PBEsol on r2SCAN geometries gives the Ta_Si defect in pentatitanium trisilicide (Ti5Si3) (P63/mcm, no. 193) (chemical potentials bounded by the elemental phases or spontaneous vacancy formation, competing compounds not considered) (remark: not checked against measurements) a solution energy (Ti-rich, Ta from bulk Ta) of 1.45 eV and a solution energy (Si-rich, Ta from bulk Ta) of 3.69 eV.